Computed values

r2SCAN+rVV10 predicts that one V adatom on free-standing monolayer 1T-PtSe₂ with one Pt vacancy (transition state for permeation through the layer) (remark: the top is a crossing of two electronic states) has an E_def(sheet) of 1.31 eV.
r2SCAN+rVV10 predicts that one Re adatom on free-standing monolayer 1T-PtSe₂ with one Pt vacancy (transition state for permeation through the layer) (remark: the top is a crossing of two electronic states) has an E_def(sheet) of 3.72 eV.